DFT results

formula & space group & theory & result \\
\hline
LaAl3Si2 & P6/mmm & r²SCAN & absorption of a small sphere in water (400 to 700 nm) 9.7 μm²/μm³; absorption of a small sphere in water (700 to 1350 nm) 3.4 μm²/μm³ \\
V2Os2Al & #139 & r²SCAN & states at Fermi level with spin-orbit coupling 0.29 per eV per atom; cohesive energy with spin-orbit coupling 6.24 eV/atom \\
BiTeSe & #12 & r2SCAN+rVV10 & energy of formation -0.27 eV/atom \\
La3Pd7Sb4 & #12 & r²SCAN & states at the Fermi level 0.48 per eV per atom \\
Li2LaAcSi2 & P-3m1 & HSE & calculated band gap 0.00 eV \\
W7Mo & #166 & r²SCAN & absorption of a small sphere in water (400 to 700 nm) 10 μm²/μm³; absorption of a small sphere in water (700 to 1350 nm) 5.5 μm²/μm³ \\
C9H8OS & #19 & r2SCAN+rVV10 & distance to the next valence band 0.00 eV \\
BaTeO3 & #14 & r2SCAN with spin–orbit coupling & valence spin splitting 0.00 meV; valence spin splitting coefficient α 0.00 eV Å; conduction spin splitting 0.00 meV; conduction spin splitting coefficient α 0.00 eV Å \\
SrPd(PO4)2 & #15 & r²SCAN & shear modulus 45.4 GPa; Young's modulus 115 GPa; Poisson ratio 0.26; density 4.18 g/cm³; hydrostatic bulk modulus 72.1 GPa; universal anisotropy index 0.87 \\
Ni2Ti3V(PO4)6 & P1 & r2SCAN+U & bulk modulus 144 GPa \\
CdHf2TeO8 & #65 & r²SCAN & nearest neighbours (Te–O) 1.91 Å; nearest neighbours (Hf–O) 2.02 Å; nearest neighbours (Cd–O) 2.16 Å \\
Mg2NiAu & P4/mmm & r²SCAN & mean Bader charge (Mg) 1.59 e; mean Bader charge (Ni) -1.20 e; mean Bader charge (Au) -1.98 e \\
Pt2In2Ga & #71 & r²SCAN & states at Fermi level with spin-orbit coupling 0.27 per eV per atom \\
Ca5ScMg6 & Immm & r²SCAN & bulk modulus 29 GPa \\
K3Ni(CO3)(PO4) & #59 & r2SCAN+U & electrons per atom (filled shells, P 3p) 1.1; band centre from the valence band top (filled shells, P 3p) -4.82 eV; electrons per atom (filled shells, O 2p) 5.0; band centre from the valence band top (filled shells, O 2p) -2.79 eV \\
Rb2InSbI6 & R3 & r2SCAN+rVV10 & states at Fermi level with spin-orbit coupling 0.00 per eV per atom \\